Computed values

* Cu2HgSiS4 (space group I-42m): HISS mean electron effective mass 0.24 m_e
* CuAg2Pt3 (space group P-3m1), uniaxial strain ε = +1% along [11-20]: PBEsol lowest optical phonon at the zone centre (negative if imaginary) 34.61 cm⁻¹
* HgSn2PbTe4 (space group P2/m): PBEsol bulk modulus 47 GPa
* Ga2BNP2 (space group Cm): vdW-DF2 volume 15 Å³/atom
* Cu3AuCa2 (space group Cm), keeping the Ca2AuZn3 lattice: r2SCAN phonon-limited resistivity at 300 K 12 μΩ cm
* Al3InAs2Sb2 (space group R3m), under 6 GPa: r2SCAN volume 25 Å³/atom
* SnK2SeTe (space group P21/m): PBEsol (remark: doubtful) static dielectric constant 14
* Cd3GeI8 (space group R-3m), +0.5% biaxial strain in the (0001) plane: r2SCAN+rVV10 strain normal to the (0001) plane -0.369 %
* B5N2P2As (space group Cm): HISS mean electron effective mass 0.33 m_e
* ZrNiF6 (space group Fm-3m), (001) plane strained biaxially by +0.75%: r2SCAN (remark: without LO-TO splitting) highest zone-center phonon frequency 657 cm-1
* C2BiO3 (space group C2/m), (100) plane strained biaxially by -2.4%: evGW@r2SCAN calculated smallest direct gap 4.910 eV
* TiSi3C4 (space group Amm2), (001) plane strained biaxially by -1%: r2SCAN lattice constant a 3.101 Å, lattice constant b 6.252 Å, lattice constant c 8.995 Å, density 3.431 g/cm³, mean distance to the nearest neighbour 1.896 Å, shortest distance from C to its first shell of neighbours 1.865 Å